HSE06 predicts that a neutral S vacancy (next to 1 Nb and 2 V) in a sheet of VMoNbS6 (27-atom cell) (remark: doubtful: the k-points may have missed a band edge, or a crossing of bands) has a computed largest energy gap near the Fermi level of 0.489 eV and a computed energy of the lowest unoccupied state relative to the highest occupied state of 0.489 eV. SOGGA predicts that the (0001) surface of Nb2V3Mo2 (space group R-3m) (18.7 Å film) has a density of states within about 0.2 eV of the Fermi energy of 1.238 states/eV per atom.